Q: What does scalar-relativistic MP2 give for an isolated Cd⁰–Sb⁰ atom pair (ΔE = E_pair − ΣE_atom, lowest electronic state identified) (remark: not checked against measurements)?
A: The interatomic potential at 0.9 Å is 441.9 eV, the interatomic potential at 1 Å is 284.6 eV, the interatomic potential at 1.1 Å is 182.6 eV, the interatomic potential at 1.2 Å is 117.2 eV, the interatomic potential at 1.3 Å is 75.46 eV and the interatomic potential at 1.4 Å is 48.92 eV.

Q: What does scalar-relativistic Hartree-Fock give for an isolated pair of neutral Cu and Pb atoms (lowest electronic state found, relative to the separate atoms) (remark: not checked against measurements; lacks spin-orbit coupling, which matters here)?
A: The interatomic potential at 1 Å is 202.8 eV, the interatomic potential at 1.1 Å is 128.3 eV, the interatomic potential at 1.2 Å is 80.92 eV, the interatomic potential at 1.3 Å is 51.47 eV, the interatomic potential at 1.4 Å is 32.97 eV and the interatomic potential at 1.5 Å is 21.20 eV.

Q: What does scalar-relativistic MP2 give for an isolated Li⁰–Cd⁰ atom pair (ΔE = E_pair − ΣE_atom, lowest electronic state identified) (remark: not checked against measurements)?
A: The interatomic potential at 0.35 Å is 849.0 eV, the interatomic potential at 0.4 Å is 597.6 eV, the interatomic potential at 0.45 Å is 432.9 eV, the interatomic potential at 0.5 Å is 322.5 eV, the interatomic potential at 0.6 Å is 191.7 eV and the interatomic potential at 0.7 Å is 120.3 eV.

Task: estimate the scalar-relativistic CCSD(T) result for an isolated pair of neutral K and Cr atoms (lowest electronic state found, relative to the separate atoms) (remark: not checked against measurements).
Answer: interatomic potential at 0.5 Å 910.7 eV, interatomic potential at 0.6 Å 533.7 eV, interatomic potential at 0.7 Å 306.6 eV, interatomic potential at 0.8 Å 180.2 eV, interatomic potential at 0.9 Å 114.7 eV and interatomic potential at 1 Å 76.84 eV

Task: estimate the scalar-relativistic LDA result for an isolated pair of neutral C and Si atoms (lowest electronic state found, relative to the separate atoms) (remark: not checked against measurements).
Answer: interatomic potential at 0.07 Å 10884.3 eV, interatomic potential at 0.1 Å 6460.2 eV, interatomic potential at 0.125 Å 4537.7 eV, interatomic potential at 0.15 Å 3352.3 eV, interatomic potential at 0.2 Å 2033.1 eV and interatomic potential at 0.25 Å 1338.6 eV

Q: What does scalar-relativistic LDA give for an isolated S⁰–Hf⁰ atom pair (ΔE = E_pair − ΣE_atom, lowest electronic state identified) (remark: not checked against measurements)?
A: The interatomic potential at 0.6 Å is 858.8 eV, the interatomic potential at 0.7 Å is 502.5 eV and the interatomic potential at 0.8 Å is 308.7 eV.

Task: estimate the scalar-relativistic r2SCAN result for an isolated Pd⁰–Ag⁰ atom pair (ΔE = E_pair − ΣE_atom, lowest electronic state identified) (remark: not checked against measurements).
Answer: interatomic potential at 1.4 Å 39.52 eV, interatomic potential at 1.5 Å 25.03 eV, interatomic potential at 1.6 Å 15.47 eV, interatomic potential at 1.8 Å 5.163 eV, interatomic potential at 2 Å 0.871 eV and interatomic potential at 2.2 Å -0.845 eV

Q: What does scalar-relativistic ωB97M-V give for an isolated Ge⁰–Ag⁰ atom pair (ΔE = E_pair − ΣE_atom, lowest electronic state identified) (remark: not checked against measurements)?
A: The interatomic potential at 1.3 Å is 40.83 eV, the interatomic potential at 1.4 Å is 25.50 eV, the interatomic potential at 1.5 Å is 15.75 eV, the interatomic potential at 1.6 Å is 9.407 eV, the interatomic potential at 1.8 Å is 2.633 eV and the interatomic potential at 2 Å is -0.204 eV.

Task: estimate the scalar-relativistic CCSD(T) result for an isolated Be⁰–Cs⁰ atom pair (ΔE = E_pair − ΣE_atom, lowest electronic state identified) (remark: not checked against measurements).
Answer: interatomic potential at 2.6 Å 0.840 eV, interatomic potential at 2.8 Å 0.548 eV, interatomic potential at 3 Å 0.340 eV and interatomic potential at 3.25 Å 0.105 eV

Task: estimate the scalar-relativistic PBE0 result for an isolated Fe⁰–Tl⁰ atom pair (ΔE = E_pair − ΣE_atom, lowest electronic state identified) (remark: not checked against measurements).
Answer: interatomic potential at 0.35 Å 7551.7 eV, interatomic potential at 0.4 Å 5142.5 eV, interatomic potential at 0.45 Å 3629.0 eV, interatomic potential at 0.5 Å 2626.6 eV, interatomic potential at 0.6 Å 1412.9 eV and interatomic potential at 0.7 Å 784.9 eV

Task: estimate the scalar-relativistic PBE0 result for an isolated pair of neutral He and Hg atoms (lowest electronic state found, relative to the separate atoms) (remark: not checked against measurements).
Answer: interatomic potential at 0.1 Å 9735.3 eV, interatomic potential at 0.125 Å 6629.8 eV, interatomic potential at 0.15 Å 4715.0 eV, interatomic potential at 0.2 Å 2616.2 eV, interatomic potential at 0.25 Å 1610.1 eV and interatomic potential at 0.3 Å 1065.9 eV

Q: What does scalar-relativistic CCSD(T) give for an isolated Y⁰–Tl⁰ atom pair (ΔE = E_pair − ΣE_atom, lowest electronic state identified) (remark: not checked against measurements; lacks spin-orbit coupling, which matters here; less sure, as one determinant describes the pair poorly)?
A: The interatomic potential at 2.2 Å is 2.249 eV.

Q: What does scalar-relativistic CCSD(T) give for an isolated Ga⁰–Sr⁰ atom pair (ΔE = E_pair − ΣE_atom, lowest electronic state identified) (remark: not checked against measurements)?
A: The interatomic potential at 0.9 Å is 214.2 eV, the interatomic potential at 1 Å is 139.6 eV, the interatomic potential at 1.1 Å is 93.51 eV, the interatomic potential at 1.2 Å is 63.57 eV, the interatomic potential at 1.3 Å is 43.73 eV and the interatomic potential at 1.4 Å is 30.48 eV.

Task: estimate the scalar-relativistic Hartree-Fock result for an isolated pair of neutral P and Fe atoms (lowest electronic state found, relative to the separate atoms) (remark: not checked against measurements).
Answer: interatomic potential at 1.8 Å 2.573 eV and interatomic potential at 2 Å 0.985 eV

Q: What does scalar-relativistic r2SCAN give for an isolated Br⁰–Pd⁰ atom pair (ΔE = E_pair − ΣE_atom, lowest electronic state identified) (remark: not checked against measurements)?
A: The interatomic potential at 1.3 Å is 42.39 eV, the interatomic potential at 1.4 Å is 25.88 eV, the interatomic potential at 1.5 Å is 15.28 eV, the interatomic potential at 1.6 Å is 8.417 eV, the interatomic potential at 1.8 Å is 1.146 eV and the interatomic potential at 2 Å is -1.707 eV.

Task: estimate the scalar-relativistic PBE0 result for an isolated Al⁰–Kr⁰ atom pair (ΔE = E_pair − ΣE_atom, lowest electronic state identified) (remark: not checked against measurements).
Answer: interatomic potential at 0.5 Å 978.1 eV, interatomic potential at 0.6 Å 562.5 eV, interatomic potential at 0.7 Å 333.0 eV, interatomic potential at 0.8 Å 210.4 eV, interatomic potential at 0.9 Å 140.9 eV and interatomic potential at 1 Å 97.88 eV

Task: estimate the scalar-relativistic CCSD(T) result for an isolated K⁰–Hg⁰ atom pair (ΔE = E_pair − ΣE_atom, lowest electronic state identified) (remark: not checked against measurements).
Answer: interatomic potential at 1.6 Å 18.77 eV, interatomic potential at 1.8 Å 10.11 eV, interatomic potential at 2 Å 5.652 eV, interatomic potential at 2.2 Å 3.142 eV, interatomic potential at 2.4 Å 1.730 eV and interatomic potential at 2.6 Å 0.926 eV

Q: What does scalar-relativistic Hartree-Fock give for a free pair of neutral magnesium atoms (ΔE = E_pair − ΣE_atom, lowest electronic state identified) (remark: not checked against measurements)?
A: The interatomic potential at 0.35 Å is 975.2 eV, the interatomic potential at 0.4 Å is 700.3 eV, the interatomic potential at 0.45 Å is 523.1 eV, the interatomic potential at 0.5 Å is 406.3 eV, the interatomic potential at 0.6 Å is 270.6 eV and the interatomic potential at 0.7 Å is 164.3 eV.

Q: What does scalar-relativistic r2SCAN give for an isolated B⁰–Ca⁰ atom pair (ΔE = E_pair − ΣE_atom, lowest electronic state identified) (remark: not checked against measurements)?
A: The interatomic potential at 1.4 Å is 4.987 eV, the interatomic potential at 1.5 Å is 3.338 eV, the interatomic potential at 1.6 Å is 2.133 eV, the interatomic potential at 1.8 Å is 0.067 eV, the interatomic potential at 2 Å is -1.092 eV and the interatomic potential at 2.2 Å is -1.530 eV.

Task: estimate the scalar-relativistic Hartree-Fock result for an isolated pair of neutral Ne and V atoms (lowest electronic state found, relative to the separate atoms) (remark: not checked against measurements).
Answer: interatomic potential at 2.6 Å 0.351 eV

Task: estimate the scalar-relativistic Hartree-Fock result for an isolated pair of neutral He and Ca atoms (lowest electronic state found, relative to the separate atoms) (remark: not checked against measurements).
Answer: interatomic potential at 0.6 Å 82.74 eV, interatomic potential at 0.7 Å 54.56 eV, interatomic potential at 0.8 Å 38.11 eV, interatomic potential at 0.9 Å 27.28 eV, interatomic potential at 1 Å 19.51 eV and interatomic potential at 1.1 Å 13.81 eV

Task: estimate the scalar-relativistic r2SCAN result for an isolated pair of neutral Y and Pb atoms (lowest electronic state found, relative to the separate atoms) (remark: not checked against measurements).
Answer: interatomic potential at 0.35 Å 10783.1 eV, interatomic potential at 0.4 Å 7436.6 eV, interatomic potential at 0.45 Å 5213.4 eV, interatomic potential at 0.5 Å 3728.5 eV, interatomic potential at 0.6 Å 2053.2 eV and interatomic potential at 0.7 Å 1210.6 eV

Task: estimate the scalar-relativistic Hartree-Fock result for an isolated Ti⁰–Rb⁰ atom pair (ΔE = E_pair − ΣE_atom, lowest electronic state identified) (remark: not checked against measurements).
Answer: interatomic potential at 1.2 Å 65.61 eV, interatomic potential at 1.3 Å 46.24 eV, interatomic potential at 1.4 Å 33.03 eV, interatomic potential at 1.5 Å 23.78 eV, interatomic potential at 1.6 Å 17.21 eV and interatomic potential at 1.8 Å 9.267 eV

Q: What does scalar-relativistic LDA give for an isolated He⁰–Ru⁰ atom pair (ΔE = E_pair − ΣE_atom, lowest electronic state identified) (remark: not checked against measurements)?
A: The interatomic potential at 2.2 Å is 0.110 eV, the interatomic potential at 2.4 Å is 0.052 eV, the interatomic potential at 2.6 Å is 0.020 eV, the interatomic potential at 2.8 Å is 0.001 eV and the interatomic potential at 3 Å is -0.008 eV.